| Crystal | Case | Theory | Remark | Increase in I$_{IR}$ per cell, reported as one line of the same peak amplitude [km/mol] |
|---|---|---|---|---|
| SiO$_{2}$(101) (α-cristobalite, 4.9 single silanols/nm²) | gain peak (mostly the O-H stretch of hydrogen-bonded OH bonded to Si; the lower in wavenumber of 2 such) in the infrared difference spectrum (after less before, reacting groups only, field normal to the surface, 20 cm-1 line width) of the step O-H* + SiPh(OMe)3 → O-SiPh(OMe)2* + MeOH, 1.6 nm² cell | r2SCAN+rVV10 | not checked against measurements; the product may have lower forms | 250 |
| Si(001)-(2×1):H surface | gain peak (mostly the symmetric B-H stretch of BH2 bonded to Ge and Si) in the infrared difference spectrum (after less before, reacting groups only, field normal to the surface, 20 cm-1 line width) of the step BH3(g) + H* → BH2* + H2(g) (at a surface Ge atom next to Si), 2.4 nm² cell | r2SCAN+rVV10 | not checked against measurements; this method's intensities are noisy on Si and Ge, and weak ones by twofold or more; the product may have lower forms | 4.3 |